We ran HSE06 on a carbon-on-silicon antisite defect adjacent to a vacancy on the silicon sublattice in 4H-SiC [P63mc, #186] (4H polytype, charge -1, spin 3/2, on the hexagonal site of Si and the quasi-cubic site of Si, about Cs symmetry, nucleus: C with 3 Si at 1.83 Å, 3.63 Å from the atom with the most spin) and found that its A_iso(¹³C) is 46.7 MHz, its axial component b of the carbon-13 hyperfine tensor (A∥ = a + 2b) is 15.6 MHz, its local spin population from Voronoi analysis is 0.541 electrons, its s-orbital spin population in the atom's PAW sphere is 0.028 electrons and its p-orbital spin population in the atom's PAW sphere is 0.270 electrons.

We ran optB88-vdW//r2SCAN+rVV10 on bis(ethylcyclopentadienyl)ruthenium adsorbed on a full inhibitor layer of butanal (bound by butanal → C4H7O* + ½ H2; 3.8 per nm²) on clean (0001) surface of ruthenium (1.57 nm² cell) (remark: not checked against measurements) and found that its adsorption energy of the intact molecule, negative when bound is -0.97 eV.

When the reaction Ni(CH2CHCH2)(Cp)* + H* → Ni(Cp)* + CH3CHCH2* on Ni(111) is calculated with harmonic transition-state theory on RPBE//rev-vdW-DF2 (remark: the path may rise further; a much lower path may exist; only an estimate, as no saddle converged), the lg(kf/s⁻¹) at 200 °C, site-normalised, unit coverages is 1.2, the lg(kf/s⁻¹) at 300 °C, site-normalised, unit coverages is 3.2, the lg(kf/s⁻¹) at 400 °C, site-normalised, unit coverages is 4.6 and the log10 of the site-normalized backward rate constant in s⁻¹ at unit coverages, 300 °C is -8.4.

When the gas-phase reaction Al(SiCl3)Cl2 → AlCl2 + SiCl3 is calculated with a collision-limit estimate on CCSD(T)//PBE0-D3(BJ) (remark: not checked against measurements), the log10 of the upper limit to the high-pressure-limit rate constant (s⁻¹) at 200 °C is -14.1, the log10 of the upper limit to the high-pressure-limit rate constant (s⁻¹) at 300 °C is -8.4 and the log10 of the upper limit to the high-pressure-limit rate constant (s⁻¹) at 400 °C is -4.4.